Simulation summary

Calculations on GdRh₄Cd₅ (No. 83) with r²SCAN yield a density ρ of 10.58 g/cm3, a cohesive energy of 3.41 eV per atom and a N(EF) of 0.31 per eV per atom. With r²SCAN, we obtain for CrVAsO₆ (No. 102) a magnetic moment of 0.00 μB per atom.